PBEsol+D3(BJ) gives SrCaO4 (space group No. 12) (remark: doubtful) a CBM effective mass of 0.74 m0.
HISS predicts that Au8Ag2InGa (space group No. 10) has a N(E) within ~0.4 eV of EF of 0.234 states/eV per atom.
PET-OMAD-S (machine-learned potential) predicts that CsYCdCl6 (space group No. 149) has a G_Hill of 4.83 GPa, an E_VRH of 12.94 GPa, an elastic stiffness c11 of 27.68 GPa, an elastic stiffness c12 of 14.42 GPa, an elastic stiffness c13 of 10.99 GPa and an elastic stiffness c33 of 11.32 GPa.
HSE06 hybrid DFT predicts that InAl3Sb3As (space group No. 156) ((11-20)-plane biaxial strain: +1%) has a calculated band gap Eg of 0.29 eV.
r²SCAN+D3(BJ) gives C12H12S4 (space group No. 12) (external pressure of 4.5 GPa) a reciprocal of the direction-averaged inverse hole effective mass of 3.019 m0.
GGA-PBEsol predicts that YCuF6 (space group No. 148) has a V/N of 13.9 Å³/atom.
DFT-LDA gives Fe3Au8 (space group No. 12) a N(E) within ~0.4 eV of EF of 0.983 states/eV per atom, a spin polarization ratio near the Fermi energy of -69.78 % and a highest spin moment of any atom of 2.998 Bohr magnetons.
When TlFeSe2 (C2/m) is measured, the band gap is 0.68 eV (electrical conductivity vs temperature). HSE03 gives TlFeSe2 (space group No. 12) (remark: not the ground state; doubtful) a calculated band gap Eg of 0.00 eV.
vdW-DF-C09 gives ScBi2FeO6 (space group R-3) a highest spin moment of any atom of 3.893 Bohr magnetons.
r2SCAN meta-GGA predicts that BeGePSb (space group No. 9) has a reciprocal of the direction-averaged inverse hole effective mass of 0.172 m0, a G_Hill of 54.06 GPa, an E_VRH of 129.7 GPa, a νH of 0.200 and a longitudinal acoustic velocity (polycrystalline average) of 5.585 km/s.
HSE06 hybrid DFT gives Mo2Re2S3Te5 (space group No. 156) (external pressure of 1 GPa) a N(E) within ~0.4 eV of EF of 0.224 states/eV per atom, a spin polarization ratio near the Fermi energy of 45.07 % and a highest spin moment of any atom of 0.792 Bohr magnetons.
HISS predicts that ErTlS2 (space group R-3m) has a highest spin moment of any atom of 2.997 Bohr magnetons.
MACE-MPA-0 (machine-learned potential) predicts that CrNi2Al3 (space group No. 123) ((001)-plane biaxial strain: -2%) (remark: not the ground state) has an E_strained − E_unstrained of 2.165 meV/atom and an average in-plane normal stress (+ tensile, − compressive) of -1.286 GPa.
r²SCAN-L predicts that Cu2Ge2SSe3 (space group No. 65) (remark: doubtful: it includes the strain energy of another functional's geometry) has a formation enthalpy of -0.09 eV/atom.
Experimentally, GaS (phase not stated) has a band gap of 2.5 eV (indirect, bulk). HSE06+D3 gives GaS (space group No. 164) a calculated band gap Eg of 2.55 eV.
DD-r²SCANH+SOC gives PbSrSTe (space group R3m) a calculated band gap Eg of 1.94 eV.
GGA-PBEsol predicts that pyrochlore Y2Mo2O7 (uniaxial [001] strain of +1.6%, laterally clamped) has a magnetic moment per atom of 0.36 μB per atom.
PET-OMat-S (machine-learned potential) gives Fe13Ga3 (space group No. 38) (external pressure of 5 GPa) a V/N of 11.5 Å³/atom.
GW (G₀W₀@HSE06) gives LaY2Sc3O9 (space group No. 8) a calculated band gap Eg of 5.51 eV.
GGA-PBEsol predicts that LiPtPd2 (space group No. 123) (constrained to the MgPtPd2 lattice) has a bulk modulus B0 of 114 GPa.
PBEsol+DMFT predicts that CrS2 (space group No. 42) (constrained to the VS2 lattice) has a calculated band gap Eg of 0.00 eV.
PET-OMat-S (machine-learned potential) predicts that Co8Ag (space group No. 139) has a softest optical mode frequency at q = 0 (negative if unstable) of -119.2 1/cm.
TM predicts that Zr4PbC2Se (space group No. 187) has a N(E) within ~0.2 eV of EF of 0.356 states/eV per atom.
r2SCAN meta-GGA gives Cu2Cr3NbS8 (space group No. 166) a bulk modulus B0 of 97 GPa.
Measurements on HfO2 (phase not stated) find a band gap of 6.0 eV (gate oxide). HSE06 hybrid DFT predicts that HfO2 (space group No. 141) (constrained to the AmO2 lattice) has a calculated band gap Eg of 5.44 eV.
HSE06 hybrid DFT predicts that ZrNbGa (space group I4/mmm) (+3% uniaxial strain along [110]) has a calculated band gap Eg of 0.00 eV.
HSE06 hybrid DFT gives BaLi4Sb2 (space group No. 166) a calculated band gap Eg of 1.01 eV.
MACE-MPA-0+D3(BJ) (machine-learned potential) predicts that LaSnTe3 (space group P-31m) (remark: without LO-TO splitting) has a top zone-centre optical mode of 193 1/cm.
HSE06 hybrid DFT gives MgTaPt2 (space group No. 225) a formation enthalpy of -0.72 eV/atom.
PET-OMat-S (machine-learned potential) gives AlMo2Mn (space group No. 216) (remark: not the ground state) a longitudinal acoustic velocity (polycrystalline average) of 5.656 km/s, a transverse wave speed cT in a polycrystalline solid of 2.991 km/s and a Debye temperature from elastic constants of 407.4 K.
HSE06 hybrid DFT gives BiGa2FeO6 (space group No. 146) (remark: not the ground state) an elastic stiffness c44 of 61.92 GPa, a highest spin moment of any atom of 4.173 Bohr magnetons, a νH of 0.319, a longitudinal acoustic velocity (polycrystalline average) of 5.920 km/s, a transverse wave speed cT in a polycrystalline solid of 3.055 km/s and a Debye temperature from elastic constants of 457.5 K.
r2SCAN meta-GGA predicts that Sc2Ga3 (space group Immm) (+1% biaxial strain in the (100) plane) has a largest Ga–ligand distance in the first coordination shell of 2.538 Å and a strain perpendicular to the (100) plane of -0.665 %.